DFT results

When triclinic Ta₄As₃P₅ (P1) is calculated with r²SCAN, the shear modulus (Hill average) is 115.5 GPa, the Young's modulus (Hill average) is 279.5 GPa, the highest zone-centre vibration of the computed cell is 389.3 cm⁻¹, the energy of mixing from TaAs2 and TaP2 in the C2/m structure is 15.70 meV/atom, the Poisson's ratio (Hill average) is 0.210 and the longitudinal speed of sound in a polycrystal is 5.875 km/s.
We ran HSE06 on VSb2 (I4/mcm) (on the lattice of FeSb2) (remark: without LO-TO splitting) and found that its highest zone-center phonon is 214 cm-1.
We ran rVV10 on AuTlBr4 (C2/m) (-0.75% biaxial strain in the (010) plane) and found that its lowest optical phonon at the zone centre (negative if imaginary) is 36.13 cm⁻¹.
We ran PBEsol on orthorhombic FeRu₃Ga₁₂ intermetallic (Amm2) (+2.4% biaxial strain parallel to (001)) and found that its volume is 17.4 Å³/atom.
When tetragonal Zr₂VC₂N (I4/mmm) (cell parameters taken from Zr₂TaC₂N) is calculated with r²SCAN, the density of states within about 0.2 eV of the Fermi level is 0.422 states/eV per atom, the spin polarisation near the Fermi level is 55.32 %, the largest spin moment on one atom is 1.333 μB, the Drude plasma energy (mean over directions) is 3.960 eV, the Drude plasma energy (in the basal plane) is 3.404 eV and the Drude plasma energy (along c) is 4.886 eV.
When Sc2TeSe (P-6m2) is calculated with LDA, the lowest optical phonon at the zone centre (negative if imaginary) is 141.8 cm⁻¹.
We ran PBEsol on cubic LiLuNiSn intermetallic (F-43m) (-2% biaxial strain parallel to (001)) and found that its volume is 15.8 Å³/atom.
When cubic Sn₆SiO₈ (F-43m) is calculated with PBEsol, the static dielectric constant is 14.1.
We ran PBEsol on tetragonal SnGeSe₄ (I-4) and found that its lowest optical phonon at the zone centre (negative if imaginary) is 39.89 cm⁻¹, its mean lattice thermal conductivity at 300 K is 0.919 W/(m K), its lattice thermal conductivity across the c axis at 300 K is 0.755 W/(m K) and its mean lattice thermal conductivity at 300 K with a single isotope of each element is 0.928 W/(m K).
When orthorhombic cesium potassium palladium iodide CsKPdI₄ (Pmmm) is calculated with HISS, the bulk modulus is 8 GPa.
We ran BEEF-vdW on cubic vanadium iron cobalt silicide VFeCoSi (F-43m) and found that its formation energy is -0.46 eV/atom.
We ran PBE0 on trigonal Zn₆SSe₂Te₃ (P3m1) and found that its theoretical smallest direct gap is 2.083 eV.
When InB3P4 (P-4m2) is calculated with GFN1-xTB (tight binding), the lowest optical phonon at the zone centre (negative if imaginary) is -82.27 cm⁻¹.
We ran r²SCAN on rhombohedral vanadium molybdenum chromium oxide VMo₂CrO₆ (R3) (pressurized to 8 GPa) and found that its volume is 9.5 Å³/atom.
When rhombohedral CsOsF₆ (caesium hexafluoroosmate(V)) (R-3) (ε_[1-100] = -3%, uniaxial) is calculated with PBEsol+SOC, the largest spin moment on one atom is 2.025 μB and the largest orbital moment on one atom, in size is 0.146 μB.
When orthorhombic VC (vanadium(IV) carbide) (Cmcm) is calculated with PBEsol+DMFT, the largest lasting moment of a d shell in the paramagnet is 0.075 μB, the largest instantaneous moment of a d shell is 1.743 μB and the mass enhancement of the quasiparticles is 1.163.
When Ba5Se4Te (Immm) is calculated with SCAN+rVV10 (remark: doubtful: it includes the strain energy of another functional's geometry), the formation energy is -2.27 eV/atom.
We ran MACE-MPA-0 (machine-learned potential) on cubic Y₃SiC (Pm-3m) and found that its shear modulus (Hill average) is 58.30 GPa, its Young's modulus (Hill average) is 144.3 GPa, its elastic constant C11 is 182.9 GPa, its elastic constant C12 is 46.05 GPa, its elastic constant C44 is 52.37 GPa and its Poisson's ratio (Hill average) is 0.238.
We ran r²SCAN+D3(BJ) on orthorhombic vanadium tungsten sulfide VWS₄ (Amm2) and found that its magnetic moment is 0.16 μB/atom.
When Co2NiRu5 (I4/mmm) is calculated with PBEsol, the volume is 12.2 Å³/atom.
When orthorhombic MgMn₂Se₂Te (Imm2) (cell parameters taken from MgZn₂Se₂Te) is calculated with PET-OMat-S (machine-learned potential), the lowest optical phonon at the zone centre (negative if imaginary) is 44.69 cm⁻¹.
We ran HSE06 on RbSr2TaO5 (Immm) and found that its volume is 16.1 Å³/atom.
When InAl3N3P (Pm) (-2.25% biaxial strain in the (001) plane, other dimensions held) is calculated with LAK, the theoretical smallest direct gap is 0.647 eV.
When trigonal strontium silver selenide SrAg₂Se₂ (P-3m1) is calculated with LDA (remark: doubtful: the gap is so narrow that the bands may be inverted), the electron effective mass is 0.05 m_e.